In experiments on In2O3 (phase not stated), the Young's modulus is 160.03 GPa (film, 298 K, crystallised by plasma bombardment at -800 V bias, on glass, 30 nm indentation depth, nanoindentation). According to LAK, bixbyite In2O3 (Ia-3) has a G (polycrystalline average) of 63.7 GPa, an isotropic Young's modulus of 169 GPa, a Poisson coefficient ν in the isotropic approximation of 0.327, an elastic tensor component C11 of 250 GPa, an elastic tensor component C12 of 119 GPa and an elastic tensor component C13 of 119 GPa.
As measured, Co2MnSn (Fm-3m) has a = 6.003 Å (Cu2MnAl type). At the r²SCAN0 level, Heusler Co2MnSn shows a unit-cell edge length a of 6.229 Å.